DFT results

[RPBE//rev-vdW-DF2] transfer of one hydrogen atom from HCOOH* to the surface, leaving HCOO*, on Rh(111) initially covered with 1.9 EtCp groups/nm², lateral cell area: 1.57 nm² (remark: any barrier to entering the layer is left out): saddle-point energy with respect to the gaseous reactant = 0.48 eV
[r2SCAN+rVV10//rev-vdW-DF2] dissociation of adsorbed RuCl₂(CO)₃ into adsorbed RuCl(CO)₃ and Cl on Si-precovered Ru(0001) (11.8 Si atoms per nm²), lateral cell area: 1.02 nm² (remark: the same calculation in rev-vdW-DF2 missed its lab check on clean surfaces' barriers; the layer has a lower arrangement that the search missed; an earlier saddle may be higher): saddle-point energy with respect to the gaseous reactant = -3.97 eV, transition-state energy relative to that on the clean surface, both referenced to the gas phase = 1.38 eV
[RPBE//rev-vdW-DF2] surface reaction MoO₂Cl₂_ads → MoOCl₂_ads + O_ads on Mo(321) with 7.2 × 10¹⁴ cm⁻² of preadsorbed CH₃, lateral cell area: 1.11 nm² (remark: the saddle has no imaginary mode on a rigid slab; the layer rearranges into a higher form than its reference, and a lower one may exist; the search may have missed a lower arrangement of the layer): saddle-point energy with respect to the gaseous reactant = -0.54 eV, transition-state energy relative to that on the clean surface, both referenced to the gas phase = 3.31 eV
[rev-vdW-DF2] reaction H2* → 2 H* on Si-terminated C54-TiSi2(111) precovered with 10.3 Cl per nm², lateral cell area: 1.36 nm² (remark: this method missed its lab check on clean surfaces' barriers; the layer has a lower arrangement that the search missed; the barrier may be far too high, as the path may not begin at the reactant's lowest pose; the surface itself rearranges; counts from the reactant's rearranged layer; the top may be too high, as its layer is in a higher form than the reactant's; may include a further rebuilding of the surface): saddle-point energy with respect to the gaseous reactant = 0.37 eV, transition-state energy relative to that on the clean surface, both referenced to the gas phase = 0.20 eV
[optB88-vdW//rev-vdW-DF2] reaction CoCp2* → Co(Cp)* + (Cp)* on Co/Si-terminated CoSi(100) precovered with 10.2 H per nm², lateral cell area: 1.56 nm² (remark: the same calculation in rev-vdW-DF2 missed its lab check on clean surfaces' barriers; a lower path may have been missed; DFT didn't follow the whole path): saddle-point energy with respect to the gaseous reactant = 0.02 eV
[RPBE//rev-vdW-DF2] SiFI₃* dissociation to SiFI₂* + I* on the CoSi₂(110) surface exposing both Co and Si: saddle-point energy with respect to the gaseous reactant = 0.48 eV
[r2SCAN+rVV10//rev-vdW-DF2] the reaction Ir(EtCp)(chd)* → Ir(chd)* + (EtCp)* on Ir(211) precovered with 1.6 (EtCp) per nm², 1.82 nm² cell, chd: 1,3-cyclohexadiene (remark: the same calculation in rev-vdW-DF2 missed its lab check on clean surfaces' barriers; the barrier may be far too high, as the path may not begin at the reactant's lowest pose): saddle-point energy with respect to the gaseous reactant = -2.95 eV
[RPBE//rev-vdW-DF2] the reaction Si2H6* → SiH3SiH2* + H* on Ni-terminated δ-Ni2Si(100) (axes b < a < c) precovered with 5.7 CO per nm², 1.05 nm² cell: saddle-point energy with respect to the gaseous reactant = 0.07 eV, transition-state energy relative to that on the clean surface, both referenced to the gas phase = 2.09 eV